gallium(III) nitride, substitutional antimony on the nitrogen site (SbN), charge +2, spin 1, about C1 symmetry, nucleus: N with 4 Ga at 1.90 to 1.98 Å, 3.25 Å from the atom with the most spin, mean of 2 alike; HSE06 (remark: the ground state is unsure); ¹⁴N Fermi contact hyperfine constant: 5.63 MHz; dipolar hyperfine coupling T of ¹⁴N (A∥ = A_iso + 2T): 2.53 MHz; ¹⁴N quadrupole coupling constant e²qQ/h: 0.54 MHz; η_EFG: 0.70; Voronoi spin population of the atom: 0.096 electrons; l = 0 projected spin population in the atom's PAW sphere: 0.005 electrons
β-trisilicon tetranitride (P6_3/m), carbon–boron defect pair (CSi–BSi), charge 0, spin 1/2, about C1 symmetry, nucleus: N with 3 Si at 1.73 Å, 2.8 Å from the atom with the most spin; DD-PBE0 on HSE06 geometries; ¹⁴N Fermi contact hyperfine constant: 1.34 MHz; dipolar hyperfine coupling T of ¹⁴N (A∥ = A_iso + 2T): 1.11 MHz; ¹⁴N quadrupole coupling constant e²qQ/h: -2.34 MHz; Voronoi spin population of the atom: 0.015 electrons
aluminium nitride, substitutional arsenic on the aluminum site (AsAl), charge -1, spin 1/2, about Cs symmetry, nucleus: N with 3 Al at 1.82 to 1.83 Å, 2.49 Å from the atom with the most spin; HSE06 (remark: this charge is never the stable one); ¹⁴N Fermi contact hyperfine constant: 56.8 MHz; dipolar hyperfine coupling T of ¹⁴N (A∥ = A_iso + 2T): 9.96 MHz; ¹⁴N quadrupole coupling constant e²qQ/h: 0.67 MHz; η_EFG: 0.21; Voronoi spin population of the atom: 0.208 electrons; l = 0 projected spin population in the atom's PAW sphere: 0.021 electrons
sinoite (disilicon dinitride oxide), vacancy–carbon defect pair (VO–CN), charge 0, spin 1/2, about C1 symmetry, nucleus: N with 3 Si at 1.72 to 1.73 Å, 2.8 Å from the atom with the most spin; HSE06; ¹⁴N Fermi contact hyperfine constant: 7.84 MHz; dipolar hyperfine coupling T of ¹⁴N (A∥ = A_iso + 2T): 1.88 MHz; ¹⁴N quadrupole coupling constant e²qQ/h: -2.12 MHz; η_EFG: 0.08; Voronoi spin population of the atom: 0.034 electrons; l = 0 projected spin population in the atom's PAW sphere: 0.003 electrons